Computed values

Calculations on monoclinic β-Ga₂O₃ (C2/m) with 2.78% of the O atoms replaced by I (1.6×10²¹ cm⁻³) (periodic array of neutral dopants, site beside 3 Ga (1 of them tetrahedral), at the undoped r2SCAN lattice, no spin-orbit coupling) with HSE06 on r2SCAN geometries (remark: not checked against measurements; forms that distort the whole host were lower) yield a theoretical mean energy of the I p level in the gap (above the valence band edge) of 0.90 eV, a theoretical bottom of the I p level in the gap (above the valence band edge) of 0.62 eV, a theoretical top of the I p level in the gap (above the valence band edge) of 1.14 eV, an in-gap I p-level filling of 100 % and a share on I of the I p level in the gap of 43 %.